{"formula": "K2CN2", "sg": "#12", "xc": "PBEsol", "magnetic moment [μB/atom]": 0.00}
{"formula": "K3MnThCl9", "sg": "#148", "xc": "r2SCAN+U+rVV10", "remark": "the magnetic order is undecided", "magnetic moment [μB/atom]": 0.00}